First-principles data

Task: estimate the DFT-LDA result for C4H12Pb (Pnma) (remark: doubtful).
Answer: harmonic average of the effective mass of holes over crystal directions 4.508 m_0

Task: estimate the HSE06 hybrid DFT result for GaInN₅Sc₃ (Imm2, no. 44) (under biaxial strain of -4.5% in the (001) plane).
Answer: average volume per atom 10.5 Å3/atom

Q: What does r2SCAN meta-GGA give for C₂Ge₅Hf₃Si₄ (R3m, no. 160) (remark: doubtful: the result may have an error that comes from the set-up or the analysis)?
A: The average first-shell bond length around the Hf site is 2.455 Å.

Q: What does EAM (force field) give for Pd₁₃Ti₃ (P6̄m2, no. 187)?
A: The minimum optical phonon frequency ω_min at the Γ point (imaginary modes negative) is 54.35 cm-1.

Task: estimate the SevenNet-0 (machine-learned potential) result for CoIrSi₂Sr₂ (P4̄m2, no. 115) (remark: doubtful: it relaxed to a cell whose proportions differ from the given one's by over 8%).
Answer: GH 21.82 GPa, Young's modulus E in the Hill approximation 55.57 GPa, elastic stiffness constant C11 109.9 GPa, elastic stiffness constant C12 39.52 GPa, elastic stiffness constant C13 27.21 GPa and elastic stiffness constant C33 33.33 GPa

Q: What does LMBJ give for CsGeH (P2₁/m, no. 11)?
A: The harmonic average of the effective mass of holes over crystal directions is 0.978 m_0.

Q: What does MACE-MPA-0 (machine-learned potential) give for Au₃Mn (I4/mmm, no. 139) (remark: not the ground state)?
A: The GH is 27.29 GPa, the Young's modulus E in the Hill approximation is 76.21 GPa, the elastic stiffness constant C11 is 143.7 GPa, the elastic stiffness constant C12 is 107.7 GPa, the elastic stiffness constant C13 is 112.7 GPa and the elastic stiffness constant C33 is 147.6 GPa.

Q: What does MS-PBEl give for C₅CrMo₃W (Amm2, no. 38)?
A: The DOS near EF (about ±0.2 eV) is 0.223 states/eV per atom.

Task: estimate the MACE-MPA-0 (machine-learned potential) result for PtRh₄Si₂ (R3̄m, no. 166).
Answer: GH 31.59 GPa, Young's modulus E in the Hill approximation 90.09 GPa, elastic stiffness constant C11 284.7 GPa, elastic stiffness constant C12 256.6 GPa, elastic stiffness constant C13 160.8 GPa and elastic stiffness constant C33 202.2 GPa

Q: What does DFT (PBEsol) give for Cd₃SSe₃Zn (P3m1, no. 156) (+1.5% [11̄00] uniaxial strain)?
A: The calculated Eg is 0.47 eV.

Q: What does HSE06 hybrid DFT give for AuCl₂Li (R3̄m, no. 166)?
A: The theoretical density is 5.064 g/cm^3, the average nearest-neighbour interatomic distance is 2.354 Å, the lattice parameter a is 3.794 Å, the cell length c is 21.68 Å and the average first-shell bond length around the Cl site is 2.285 Å.

Task: estimate the HSE03 result for Na3LiGa4C4 (P-6m2).
Answer: calculated minimum direct band gap 0.710 eV

Task: estimate the r2SCAN meta-GGA result for CrRbSe₂ (R3̄m, no. 166).
Answer: CBM effective mass 0.42 m_0

Q: What does HISS give for Cl₆Hf₂Li (P3̄1m, no. 162) (under 1 GPa pressure)?
A: The calculated Eg is 0.00 eV.

Q: What does PBEsol+DMFT give for Cu₃FeZr₄ (P4/mmm, no. 123)?
A: The largest local d moment surviving at long times in the paramagnet is 0.690 μB, the largest instantaneous d-electron local moment is 1.829 μB and the ratio of the quasiparticle effective mass to the band mass is 1.251.

Q: What does r2SCAN meta-GGA give for BaCd2 (Imma)?
A: The formation energy is -0.38 eV per atom.

Q: What does rev-vdW-DF2 give for dry ice (CO₂)?
A: The CBM effective mass is 0.72 m_0.

Q: What does HSE06 hybrid DFT give for B₂NP (Cmm2, no. 35) (ordering with Pmm2 symmetry, 67% of pairs unlike)?
A: The calculated Eg is 1.38 eV.

Task: estimate the DD-PBE0 result for CBrN (P4/nmm) (at 0.5 GPa).
Answer: calculated minimum direct band gap 8.762 eV

Q: What does WC give for rock-salt BaO (Fm-3m) (+1.5% shear strain between [001] and [110]) (remark: doubtful)?
A: The harmonic average of the effective mass of holes over crystal directions is 0.998 m_0.

Q: What does rev-vdW-DF2 give for CsCl-type AlPd (-1% [111] uniaxial strain)?
A: The DOS near EF (about ±0.2 eV) is 0.316 states/eV per atom, the avg. Fermi velocity vF is 10.51 10⁵ m/s, the elastic strain energy is 1.049 meV per atom and the longitudinal stress in uniaxial tension (+) or compression (−) is -2.380 GPa.

Q: What does SCAN+rVV10 give for BiGaO₄ (Cmmm, no. 65)?
A: The average volume per atom is 11.7 Å3/atom.

Task: estimate the MS-PBEl result for Ag₃Ba₂LiSn₄ (P4̄m2, no. 115).
Answer: DOS near EF (about ±0.2 eV) 0.532 states/eV per atom

Task: estimate the AM05+U result for CsSe₂Sm (R3̄m, no. 166).
Answer: magnetization M 1.27 μ_B/atom

Task: estimate the PBEsol+D3(BJ) result for AsKS₃ (Immm, no. 71).
Answer: calculated Eg 1.32 eV

Task: estimate the r²SCAN+D3(BJ) result for C5H12N2S (P21/c).
Answer: calculated minimum direct band gap 4.254 eV

Q: What does HSE06 hybrid DFT give for LaYTa2O8 (P2) (+2.4% shear strain between [010] and [001])?
A: The calculated minimum direct band gap is 5.831 eV, the elastic strain energy is 1.424 meV per atom and the σ_shear is 1.478 GPa.

Task: estimate the DFT (PBEsol) result for AsFeO₆Sr₂ (I4/m, no. 87) (ferromagnetic order) (remark: doubtful: the gap is so narrow that the bands may be inverted).
Answer: harmonic average of the effective mass of holes over crystal directions 0.730 m_0

Q: What does N12 give for ScSn₆Y (P4/mmm, no. 123)?
A: The DOS near EF (about ±0.2 eV) is 0.597 states/eV per atom.

Q: What does AM05 give for BaNiO₃ (P6₃mc, no. 186) (under biaxial strain of +0.75% in the (0001) plane)?
A: The calculated Eg is 1.05 eV.

Task: estimate the SG4 result for Ba₄NiP (P2/m, no. 10).
Answer: DOS near EF (about ±0.2 eV) 0.694 states/eV per atom

Q: What does optPBE-vdW give for CoIrNb₂Ni₈ (P4̄m2, no. 115) (+0.8% [100] uniaxial strain)?
A: The magnetization M is 0.24 μ_B/atom.